Simulation summary

NbMo (Cmmm), (010) surface, 6.9 Å film by PBE -> work function 4.60 eV
nisbite (NiSb2), (010) slab, 9.4 Å thick film by r²SCAN+rVV10 -> work function 4.73 eV
ZrP2(010) (Pnma), 7.0 Å thick film by PBE -> work function 4.20 eV
SiTiN2(11-20) (R-3m), 4.2 Å thick film by PBE -> work function 3.99 eV
ZrBaGe2(100) (Pmn2_1), 5.8 Å thick film by PBE -> work function 2.94 eV
ordered Zr0.5Ti0.5N(110) (P4/mmm), 8.9 Å thick film by PBE -> work function 2.38 eV
NbAs (I41md), (100) surface, 8.6 Å film by rev-vdW-DF2 -> work function 4.74 eV
fcc Ir (Fm-3m), (001) surface, 7.7 Å film by AM05 -> work function 5.57 eV; vs observed: work function = 5.67 eV (fcc, single crystal, (001) face)
In3Ru(001) (P4_2/mnm), 7.2 Å thick film by PBE -> work function 4.17 eV
cubic SnMg2(110), 11.9 Å thick film by PBEsol -> work function 3.86 eV
HfTe2, V(Hf)× in a sheet, 36-atom supercell by LDA -> work function 5.40 eV
MoTiPdS6 (Cm), freestanding sheet, 2 layers thick by PBE+D3(BJ) (remark: doubtful) -> work function 5.62 eV
Al7Mg(11-20) (R-3m), 5.8 Å thick film by PBEsol -> work function 4.12 eV
TiYGe(100) (P4/nmm), 8.0 Å thick film by revPBE -> work function 2.74 eV
MoHfSi(100) (Pnma), 13.8 Å thick film by PBE -> work function 3.06 eV
ordered W0.75Mo0.25Si2(010) (Cmmm), 7.9 Å thick film by LDA -> work function 4.64 eV
WC-type NbN(11-20) (P-6m2), 8.8 Å thick film by PBEsol -> work function 4.16 eV; vs observed: NbN (phase not stated): work function = 3.92 eV
B2NP(11-20) (R3m), 10.2 Å thick film by PBEsol -> work function 4.79 eV
Cu2Ni(110) (Fm-3m), 11.3 Å thick film by HSE06 -> work function 4.76 eV
FeB-type HfSi(100), 10.2 Å thick film by PBEsol -> work function 2.85 eV
GeBi2S2Te2, As substituting for S (6-fold site) in a sheet, 1 in 8 by PBE (remark: doubtful) -> work function 5.50 eV
NiIrSi2(100) (Pmn2_1), 3.5 Å thick film by PBE -> work function 4.55 eV
Sn8CuAu(010) (C222), 11.7 Å thick film by PBE -> work function 4.01 eV
VNbC2 (R-3m), (10-10) surface, 3.6 Å film by PBE -> work function 3.85 eV
ordered W0.5Mo0.5Si2(100) (C2/m), 15.7 Å thick film by revPBE -> work function 4.40 eV
NiCuSb2 (P-3m1), (10-10) surface, 3.5 Å film by AM05 -> work function 4.55 eV
NaCl-type BiLu(001), 9.2 Å thick film by r2SCAN -> work function 3.74 eV
In3Lu(111) (Pm-3m), 7.8 Å thick film by BLYP -> work function 3.36 eV
NiAs-type CrSb (P63/mmc), (11-20) surface, 3.9 Å film by LDA -> work function 5.21 eV
TiTa2C3(001) (Immm), 4.7 Å thick film by PBE -> work function 4.16 eV
MnP-type NiSi (Pnma), (100) surface, 7.8 Å film by PBE -> work function 4.84 eV; vs observed: NiSi (Pnma): work function = 4.84 eV
SnPb3(0001) (P6_3/mmc), 14.1 Å thick film by PW91 -> work function 3.74 eV